Simulation summary

* Sc4RhAgAu2 in No. 166: r2SCAN meta-GGA enthalpy of formation -0.75 eV per atom
* CuV(PO4)2 in P21/m: r2SCAN meta-GGA electron effective mass along the b axis 3.8 m_0, electron effective mass along [100] 3.9 m_0